Computed values

Formula	Space group	Case	Theory	EA [eV]
2H-WTe2	P63/mmc	sheet, 1 layer	r²SCAN+rVV10	3.6
monoclinic SnPtS4	C2/m, no. 12	two-dimensional (2D) nanosheet, 2 layers	HSE06	4.8